Calculated properties

r2SCAN+rVV10 run on monoclinic PdGa2Br6Cl2 (space group C2/m) finished: hole effective mass along a direction 2° from [10−1] = 4.6 m_0, hole effective mass mh* at 28° from the (001) normal = 11 m_0, effective hole mass parallel to b = 18 m_0
DFT-r2SCAN run on triclinic Ca2P2O7·2H2O (space group P-1) finished: m*_DOS (electrons) = 0.54 m_0, Nc at 300 K = 1e+19 cm^-3, splitting between the lowest and second-lowest conduction bands = 1.26 eV, mh* = 10 m_0, DOS effective mass m*_DOS (holes) = 14 m_0, effective density of states at the valence band edge at 300 K = 1.3e+21 cm^-3
DFT-r2SCAN run on tetragonal PdGa4Al (space group I4/mcm) finished: aluminum 3p occupation number per atom = 1.9, barycentre of the filled part of the Al 3p band referenced to the Fermi energy = -4.68 eV
DFT-r2SCAN run on monoclinic MgNi11 (space group C2/m) finished: first-neighbor distance r(Ni–Ni) = 2.44 angstrom, minimum magnesium–nickel bond distance d_min = 2.49 angstrom
DFT-r2SCAN run on Zr2PtCu (space group P21/m) finished: unscreened Drude plasma energy = 2.99 eV, minimum unscreened plasma energy over polarizations = 2.73 eV, lowest plasmon excitation energy = 14.96 eV, plasmonic quality factor −ε1/ε2 at 633 nm = 0.26, solar absorptance at zero transmittance = 43 %, VLT (10 nm film) = 30 %
DFT-r2SCAN run on tetragonal CaMgIrGe2 (space group I-4m2) finished: E_form = -0.54 eV atom⁻¹
DFT-r2SCAN run on cubic ScCu4Sn (space group F-43m) finished: interband contribution to ε2 at 3 eV = 12, interband contribution to ε2 at 5 eV = 7.7
r2SCAN+U run on La5CoRe3O16 (space group P-1) finished: m*_DOS (electrons) = 7.8 m_0, Nc at 300 K = 5.5e+20 cm^-3, energy distance to the next-lowest conduction band with the same spin orientation = 0.00 eV, separation between Ec↑ and Ec↓ = 0.04 eV, mh* = 7.9 m_0, DOS effective mass m*_DOS (holes) = 3.7 m_0
r2SCAN+U run on orthorhombic CoFeSb4O12 (space group Cmmm) finished: bulk/shear modulus ratio = 2.01, longitudinal wave speed cL = 7.15 km/s, transverse speed of sound = 3.91 km/s, average speed of sound = 4.36 km/s, θ_Debye = 577 K, κph,min = 1.6 W m-1 K-1
r2SCAN+U run on tetragonal SrCuF4 (space group I41/a) finished: copper 3d occupation number per atom = 9.1, occupied Cu 3d band center relative to the valence band maximum = -2.15 eV, fluorine 2p occupation number per atom = 5.7, occupied F 2p band center relative to the valence band maximum = -1.76 eV
DFT-r2SCAN run on orthorhombic Ag2SF (space group Imma) finished: avg. Bader vol. (Ag) = 16.8 Å3, avg. Bader vol. (S) = 19.7 Å3, avg. Bader vol. (F) = 11.7 Å3
r2SCAN+rVV10 run on orthorhombic Ba5Sr5Bi6 (space group Amm2) finished: avg. Bader vol. (Ba) = 34.4 Å3, avg. Bader vol. (Sr) = 23.4 Å3, avg. Bader vol. (Bi) = 57.8 Å3
DFT-r2SCAN run on L10 TiIr (remark: metallic, and in good metals electrons carry most of the heat) finished: bulk/shear modulus ratio = 2.72, longitudinal wave speed cL = 5.23 km/s, transverse speed of sound = 2.60 km/s, average speed of sound = 2.91 km/s, θ_Debye = 353 K, κph,min = 0.96 W m-1 K-1
DFT-r2SCAN run on orthorhombic CaGaO(BO3) (space group Ccc2) finished: Ga quadrupolar coupling constant CQ (absolute value) = 15.6 MHz, max. NQR freq. (Ga) = 8.87 MHz, electric field gradient (EFG) Vzz at boron nuclei = 2.60 ×10²¹ V/m², EFG asymmetry parameter η at the B site = 0.24, B quadrupolar coupling constant CQ (absolute value) = 2.55 MHz, max. NQR freq. (B) = 1.29 MHz
r2SCAN+U+rVV10 run on triclinic NiHI3 (space group P-1) finished: total magnetic moment per atom = 0.00 μB per atom
r2SCAN+rVV10 shifted to the HSE06 gap run on triclinic (C4H10O2N)Cl·H2O (space group P1) finished: refractive index at 589 nm at 48° to the c axis = 1.55, refractive index at 589 nm for light polarized at 33° to b = 1.60, refractive index for 589 nm light polarised at an angle of 30° to the a-axis = 1.61
DFT-r2SCAN run on triclinic La13Ag2 (space group P-1) finished: lanthanum 5d occupation number per atom = 2.3, barycentre of the filled part of the La 5d band referenced to the Fermi energy = -0.95 eV, lanthanum 4f occupation number per atom = 0.1, barycentre of the filled part of the La 4f band referenced to the Fermi energy = -0.65 eV, silver 4d occupation number per atom = 9.7, barycentre of the filled part of the Ag 4d band referenced to the Fermi energy = -5.01 eV
DFT-r2SCAN run on cubic PdZrF6 (space group Fm-3m) finished: slope of Eg versus pressure = -4.3 meV/GPa, calculated change in band gap per unit volumetric strain = 0.35 eV, calculated direct band gap deformation potential ∂Eg,dir/∂ln V = 0.34 eV, d ln M/d ln V = 0.02, bulk modulus under hydrostatic loading = 81.9 GPa
DFT-r2SCAN run on orthorhombic ZrGe3 (space group Cmcm) finished: shear modulus of elasticity = 71.8 GPa, Young's modulus E = 176 GPa, transverse contraction ratio = 0.23, density = 6.99 g/cm^3, bulk modulus under hydrostatic loading = 108 GPa, A^U = 0.15
DFT-r2SCAN run on CuSbSe (space group Pnma) finished: solar absorptance at zero transmittance = 60 %, VLT (10 nm film) = 34 %, energy width ΔE of the hyperbolic window = 0.00 eV, average interband dielectric loss factor ε″ over the 800–2500 nm band = 9.0
DFT-r2SCAN run on cubic Rb4NaCd3F12 (space group Im-3m) finished: average Bader charge of Rb = 0.91 e, average Bader charge of Na = 0.90 e, average Bader charge of Cd = 1.55 e, average Bader charge of F = -0.77 e
DFT-r2SCAN run on Hf2MnZn (space group P4/mmm) finished: absorption cross section per unit volume of a small sphere in water from 400 to 700 nm = 9.6 μm²/μm³, absorption cross section per unit volume of a small sphere in water from 700 to 1350 nm = 4.7 μm²/μm³
DFT-r2SCAN run on orthorhombic Tb2NpN4 (space group Pbam) finished: V/N = 14.1 A^3/atom
r2SCAN shifted to the HSE06 gap run on monoclinic KCOF3 (space group P21/c) finished: direct absorption onset at α = 1 μm⁻¹ = 8.74 eV, calculated optical absorption onset relative to Eg = 0.11 eV, direct absorption onset at α = 10 μm⁻¹ = 10.59 eV, direct-transition absorption coefficient α(589 nm) = 0.00 per μm, ideal solar cell efficiency for a 0.5 μm thick absorber with direct absorption only = 0.0 %